Calculated properties

Crystal; Case; Functional; Remark; Result
a-InGaZnO4 (low density, 5.53 g/cc); "O atom (bonded to 2 In and 2 Zn; 2.58 Å from the defect) at an O vacancy holding two H (charge 0; as two H on metals; the missing O was bonded to 2 In and 2 Zn; nearest metals In at 2.0 Å, Zn at 2.2 Å, In at 2.3 Å, Zn at 2.5 Å and Zn at 3.5 Å)"; DFT-r2SCAN; "not checked against measurements; a learned potential made the glass; with the core hole its sign may differ"; "initial-state O 1s core-level shift (CLS) from the mean O binding energy in the defect-free film -0.11 eV; initial-state O 1s core-level binding energy shift relative to the same atom in the defect-free structure -0.01 eV"
(CH3)_Se in free-standing monolayer 2H-WSe2; -; r2SCAN+rVV10; "the same atoms are lower as another defect; a lower bound, as the guest's own compounds aren't counted; not checked against measurements"; "formation energy of the defect in its neutral state, W-rich, with C from graphite and H from H2 gas 2.23 eV; formation energy of the defect in its neutral state, Se-rich, with C from graphite and H from H2 gas 3.04 eV"
reaction MoO(acac)2(OH)* + H* → MoO(acac)2* + H2O* on Mo(321); acac: acetylacetonate; optB88-vdW//rev-vdW-DF2; "the same calculation in rev-vdW-DF2 missed its lab check; a lower path, on which other bonds change too, may exist; only an estimate, as no saddle converged"; E_TS − E_IS, with the reactants adsorbed separately as the initial state 2.73 eV
La on Mo's site in a stack of amorphous SiO2 between Mo(110) electrodes with 1.8 more O per nm²; 1.6 Å from the electrode's outer plane at interface 1, at a site bonded to 6 Mo + 2 O, 8.9×10¹³ per cm²; DFT-HSE06; "one site in one model; the defect moves or rebonds away from this site; includes a wider rearrangement of the stack; only its sign was checked against measurements"; shift of the metal/oxide barrier for electrons (positive toward higher effective work function) -0.61 eV